We ran r²SCAN on Be on Ga's site next to In on Ga's site in beta-Ga2O3 (C2/m) (charge -1, on the Ga site with 4 O at 1.84 to 1.87 Å and the Ga site with 6 O at 1.94 to 2.07 Å) and found that its Bader charge of O (one atom 3.0 Å from the defect's centre) is -1.39 e, its Bader charge of O (one atom 3.1 Å from the defect's centre) is -1.31 e, its Bader charge of O (one atom 3.2 Å from the defect's centre) is -1.31 e, its Bader charge of O (one atom 3.8 Å from the defect's centre) is -1.31 e, its Bader charge of Ga (one atom 3.9 Å from the defect's centre) is 1.91 e and its Bader charge of Ga (one atom 4.1 Å from the defect's centre) is 1.99 e. When a surface O atom (bonded to 3 Hf; 3.2 Å below the adsorbate-free surface's top heavy atom) beside intact adsorbed AlMe2(OiPr) on monoclinic HfO₂ (-111) surface after fluorination (18.3 × 10¹⁴ F atoms/cm²) (coverage 0.76 per nm²) is calculated with r²SCAN on r²SCAN+rVV10 geometries (remark: the surface is metastable, as it has a lower form; a bond of the surface opens), the Bader charge of O (ground state) is -1.26 e and the Bader charge of O (with the core hole, counting its charge) is -0.77 e. We ran r²SCAN on a La–La defect pair (La_Al–La_Al) in sapphire (Al₂O₃) (charge 0) and found that its Bader charge of O (one atom 4.2 Å from the defect's centre) is -1.62 e, its Bader charge of O (one atom 4.4 Å from the defect's centre) is -1.67 e and its Bader charge of Al (one atom 5.1 Å from the defect's centre) is 2.51 e. We ran r²SCAN on r²SCAN+rVV10 geometries on an O atom (bonded to C and Si; one of 2 alike) of intact adsorbed Si(OMe)4 on bare Cu(111) slab (coverage 1.14 per nm²) (remark: the hole is probably overscreened in this small cell) and found that its Bader charge of O (with the core hole, counting its charge) is -0.79 e and its adsorbate's gain of Bader electrons with the core hole (which overstates the charge transfer) is 0.39. We ran r²SCAN on a Ga–W defect pair (Ga_In–W_In) in c-In₂O₃ (charge +3, on the In site with 6 O at 2.13 to 2.23 Å) and found that its Bader charge of O (one atom 1.1 Å from the defect's centre) is -1.27 e, its Bader charge of O (one atom 1.5 Å from the defect's centre) is -1.15 e, its Bader charge of O (one atom 2.4 Å from the defect's centre) is -1.28 e, its Bader charge of O (one atom 2.6 Å from the defect's centre) is -1.27 e, its Bader charge of O (one atom 2.8 Å from the defect's centre, the lower in value of 2 sorts there) is -1.27 e and its Bader charge of O (one atom 2.8 Å from the defect's centre, the higher in value of 2 sorts there) is -1.19 e. We ran r²SCAN on r²SCAN+rVV10 geometries on a surface O atom (bonded to H and 3 Zn; 0.1 Å below the adsorbate-free surface's top heavy atom) beside reacted acetylacetone (enol) (split into C5H7O2 (on Zn) and H (on O)) on bare wurtzite ZnO(10-10) (coverage 0.75 per nm²) (remark: other products may be lower) and found that its Bader charge of O (ground state) is -1.29 e and its Bader charge of O (with the core hole, counting its charge) is -0.84 e. We ran r²SCAN on Hf on Al's site next to a vacancy of La in rhombohedral LaAlO3 (R-3c) (charge -2) and found that its Bader charge of O (mean over 3 atoms 3.3 Å from the defect's centre, the lower in value of 2 sorts there) is -1.54 e, its Bader charge of O (one atom 3.3 Å from the defect's centre, the higher in value of 2 sorts there) is -1.47 e, its Bader charge of O (one atom 3.4 Å from the defect's centre) is -1.47 e, its Bader charge of O (one atom 4.1 Å from the defect's centre) is -1.56 e, its Bader charge of O (one atom 4.2 Å from the defect's centre) is -1.55 e and its Bader charge of O (one atom 4.3 Å from the defect's centre) is -1.55 e. When a Na–Sc defect pair (Na_Mg–Sc_Mg) in rock salt MgO (charge 0) is calculated with r²SCAN, the Bader charge of O (mean over 2 atoms 1.6 Å from the defect's centre) is -1.58 e, the Bader charge of O (mean over 4 atoms 2.6 Å from the defect's centre) is -1.64 e, the Bader charge of O (mean over 4 atoms 3.4 Å from the defect's centre) is -1.63 e, the Bader charge of Mg (mean over 3 atoms 3.9 Å from the defect's centre) is 1.67 e and the Bader charge of Mg (one atom 4.4 Å from the defect's centre) is 1.67 e. We ran r²SCAN on r²SCAN+rVV10 geometries on a surface O atom (bonded to 2 Si, and to Hf of the adsorbate; 0.5 Å below the adsorbate-free surface's top heavy atom) beside intact adsorbed Hf(NEt2)4 on F/a-SiO₂ at 4.1 F atoms nm⁻² (coverage 0.69 per nm²) (remark: one small patch, and a learned potential made the glass; the surface is metastable, as it has a lower form) and found that its Bader charge of O (ground state) is -1.59 e and its Bader charge of O (with the core hole, counting its charge) is -0.92 e. We ran r²SCAN on r²SCAN+rVV10 geometries on an O atom (bonded to Ru, and to Ti of the surface; one of 2 alike) of intact adsorbed RuO4 on chlorinated rutile TiO2(110), with 2.6 terminal Cl and 2.6 bridging Cl per nm² (coverage 0.87 per nm²) and found that its Bader charge of O (ground state) is -0.67 e and its range of the initial-state O 1s shifts over the like atoms (highest less lowest) is 0.07 eV. We ran r²SCAN on Bi on La's site in hexagonal La2O3 (P-3m1) (charge 0) and found that its Bader charge of O (one atom 2.2 Å from the defect's centre) is -1.33 e, its Bader charge of O (mean over 3 atoms 2.3 Å from the defect's centre) is -1.34 e, its Bader charge of O (mean over 3 atoms 3.0 Å from the defect's centre) is -1.42 e, its Bader charge of La (mean over 3 atoms 3.8 Å from the defect's centre) is 2.10 e, its Bader charge of O (one atom 3.8 Å from the defect's centre) is -1.37 e and its Bader charge of La (mean over 4 atoms 3.9 Å from the defect's centre) is 2.09 e. We ran r²SCAN on a Ca–vacancy defect pair (Ca_Y–V_O) in bixbyite Y₂O₃ (charge +1, on the Y site with 6 O at 2.28 Å) and found that its Bader charge of O (one atom 5.3 Å from the defect's centre) is -1.44 e.